Computed values

formula; space group; system; theory; remark; result
Rb2TaBr6; Fm-3m; lattice fixed to that of Cs2TaBr6; PET-MAD-S 1.6 (machine-learned potential); -; "VRH shear modulus G 5.87 GPa; aggregate Young's modulus Y (VRH) 14.46 GPa; elastic modulus C11 14.94 GPa; elastic modulus C12 5.94 GPa; elastic modulus C44 7.02 GPa; ν (Hill average) 0.230"
PuNTe; P4/nmm; biaxially strained by +3% in the (001) plane; PBEsol+SOC; -; total magnetic moment per atom 1.03 μB per atom
ScAuCd; P4/mmm; -; optB88-vdW; -; density of states within about 0.2 eV of the Fermi energy 0.623 states/eV per atom
Rb2LiNF6; Fm-3m; -; SCAN+rVV10; -; formation energy from the elements -1.81 eV atom⁻¹
C6H3I3; C2/c; -; PET-OMAD-S+D3(BJ) (machine-learned potential); -; volume per atom 17.3 A^3/atom
Ga3Al3N5P; Pmm2; ε_[010] = -1.5%, uniaxial; r2SCAN; -; volume per atom 12.1 A^3/atom
PdGeS; Pca21; biaxially strained by +0.75% in the (010) plane; HSE06; -; "largest Ge–ligand distance in the first coordination shell 2.486 Å; strain along the (010) plane normal -0.364 %"
BaAgCuSe2; Cmme; -; PBEsol; without LO-TO splitting; highest Γ-point phonon frequency 301 cm⁻¹